With HSE06, we obtain for Ca1 La2 O6 V1 in R3̄ a calculated energy gap of 2.85 eV. Calculations on Bi1 Pu3 Rb4 Se8 in R3̄m with HSE06 yield a calculated energy gap of 2.52 eV.